First-principles data

- gas-phase reaction MgCp(NHMe) → MgCp + NHMe: PBE0-D3(BJ) (remark: not checked against measurements) bond-breaking enthalpy at 298 K 287.5 kJ mol⁻¹, molar reaction entropy Δ_rS_m at 298 K and 1 bar 144 J/(mol K)